DFT results

Boltzmann equation in r2SCAN+rVV10, with Ga's mass set to 27 run on zinc manganese gallium sulfide (ZnMnGa4S8) in #81, temperature: 300, mass of: Ga, mass: 27.0 (remark: without scattering by spins) finished: b-axis lattice thermal conductivity at 300 K (BTE, r2SCAN) with the atomic mass of one element changed = 10.07 W m-1 K-1, κL along c at 300 K (r2SCAN BTE, mass of one atomic species changed) = 11.35 W m-1 K-1
r2SCAN+DMFT at 600 K with a fixed double counting run on Zr2Fe7 in C2/m finished: relative resistivity variation (assumed scattering rate 1/τ → 0.1/τ) = 7 %, electronic thermal conductivity κe in the paramagnetic state at 600 K from DMFT = 14.6 W m-1 K-1
r2SCAN run on GdTa3O9 in P21/m (remark: the magnetic order is undecided) finished: maximum on-site magnetic moment = 6.89 μ_B, spontaneous magnetization = 0.00 T, energetic preference for ferromagnetism over the lowest-lying alternative ordering = 0.0 meV per magnetic atom
derived from AMSET without the carriers' screening of phonons (r2SCAN's bands fitted to HSE06's, with spin-orbit coupling), and from the phonons' Boltzmann equation (r2SCAN) run on Mg2SeS in #33, temperature: 300 finished: maximum n-type thermoelectric figure of merit at 600 K (κL scaled from 300 K) = 0.0305
r2SCAN run on SrNi2Si2N in #139 finished: total magnetic moment per atom = 0.00 μ_B/atom
r2SCAN+U run on copper vanadium oxide (CuV5O12) in #5 finished: shear modulus G = 33 GPa, Young's modulus = 86 GPa
r2SCAN run on titanium tungsten carbide (Ti3WC4) in #166 finished: B0 = 293 GPa
r2SCAN run on TaRuSb in F-43m finished: average volume per atom = 19.4 Å³ per atom
r2SCAN+U run on tin vanadium oxide (SnV3O8) in #1 finished: total magnetic moment per atom = 0.25 μ_B/atom
r2SCAN run on terbium magnesium germanide (Tb2MgGe2) in #127 (remark: 4f moments left out) finished: total magnetic moment per atom = 0.00 μ_B/atom
Boltzmann equation in r2SCAN+rVV10, with Be's mass set to 24.3 run on Be4Te3Se in #215, temperature: 300, mass of: Be, mass: 24.3 finished: average lattice thermal conductivity at 300 K (BTE, r2SCAN) with the atomic mass of one element changed = 42.82 W m-1 K-1, lattice thermal conductivity along the most conductive direction at 300 K (BTE, r2SCAN, atomic mass of one element changed) = 42.82 W m-1 K-1, smallest principal component of the lattice thermal conductivity tensor at 300 K from the Boltzmann transport equation with r²SCAN and a modified mass for one element = 42.82 W m-1 K-1, ratio of κph along the most conductive direction to that along the least conductive at 300 K with one element assigned a different mass (Boltzmann transport, r²SCAN meta-GGA) = 1.00, direction-averaged κL at 300 K without isotope scattering (r2SCAN phonon BTE, modified atomic mass for one element) = 53.13 W m-1 K-1, mean relative phonon linewidth at 300 K (BTE, r2SCAN, one element's mass changed) = 0.30 %
r2SCAN run on Ca-Ag compound Ca5Ag3 in #140, (102)-oriented surface finished: work function φ = 2.90 eV
r2SCAN run on niobium copper silicide (Nb5Cu4Si4) in #87 finished: computed Eg = 0.00 eV
a fit to the RPA's screening (on r2SCAN's bands) run on Ag2ZnSiO4 in #7 finished: inverse screening length = 1.40 Å⁻¹
r2SCAN, for the best-conducting or the mean polarisation run on MgPd8 in I4/mmm finished: lowest plasmon energy ħω_p (highest-conductivity or averaged polarization) = 7.45 eV
r2SCAN, quasi-harmonic to first order run on strontium iridium boride (SrIr6B4) in #191 finished: r²SCAN orientation-averaged coefficient of linear thermal expansion at 300 K = 6.4 ppm/°C, r²SCAN mean coefficient of linear thermal expansion (CLTE) between 300 and 1000 K = 7.41 ppm/°C, r2SCAN Grüneisen parameter γ at 300 K = 1.77, r2SCAN thermal pressure coefficient at 300 K = 4.29 MPa/K
r2SCAN+rVV10 run on TlTeS in #1 finished: total magnetic moment per atom = 0.00 μ_B/atom
r2SCAN run on Ac-Ir-Ga compound AcIr3Ga2 in #191 finished: ρ(300 K) = 20.7 μΩ-cm
r2SCAN run on hafnium manganese arsenide (HfMnAs) in #62 finished: E_f = -0.76 eV per atom
r2SCAN+rVV10 run on indium lead selenide (In2PbSe) in #122 finished: average volume per atom = 33.9 Å³ per atom
G0W0 from r2SCAN run on BeGeN2 in #33 finished: electron complexity factor (G0W0) = 1, G₀W₀ conduction-band effective mass in the light-mass direction = 0.33 mₑ, largest principal electron effective mass (G₀W₀) = 0.37 mₑ, assured electron Fermi-surface complexity factor Nv*K* at the G₀W₀ level = 1, assured electron density-of-states effective mass (G0W0) = 0.34 mₑ
r2SCAN run on Dy-Fe-Al compound Dy2Fe14Al3 in #160, (11-23)-oriented surface finished: surface formation energy = 1.95 J/m²
r2SCAN+rVV10 run on Nb-Mo-Ru compound Nb6MoRu in #139, (116)-oriented surface finished: work function φ = 4.24 eV
r2SCAN, at 300 K with vibrations run on scandium nickel silicide (ScNi3Si2) in #12 finished: equilibrium volume at 300 K (r2SCAN + phonons) = 13.14 Å³ per atom
r2SCAN run on praseodymium palladium oxide (PrPd2O4) in #88 finished: E_f = -1.73 eV per atom
r2SCAN+rVV10 run on CaHfS3 in Pnma, (121) surface finished: surface formation energy = 0.84 J/m²
r2SCAN run on yttrium tantalum nitride (Y3TaN4) in #65 finished: rms electron velocity at the Fermi level = 7.78 10⁵ m/s, plasma frequency ωp along a = 4.80 eV, unscreened plasma frequency along b = 5.38 eV, ωp (E ∥ c) = 5.09 eV
r2SCAN run on Tm-Lu-Fe compound TmLu2Fe9 in #166, (02-21)-oriented surface finished: surface formation energy = 1.88 J/m²
r2SCAN+U run on ZnNbO3F in P21/m finished: ρ_calc = 5.09 g/cc, decomposition energy ΔEd (compound minus competing phases) = 32 meV/atom
r2SCAN run on Ca-Sc-Au compound CaSc2Au3 in #123 finished: average volume per atom = 20.7 Å³ per atom
r2SCAN run on SrAlGeH in P3m1 finished: ρ_calc = 4.02 g/cc, decomposition energy ΔEd (compound minus competing phases) = -60 meV/atom, cohesion energy = 3.51 eV per atom
r2SCAN run on orthorhombic ZnGeN2(110) surface (remark: may be polar) finished: surface formation energy = 1.95 J/m²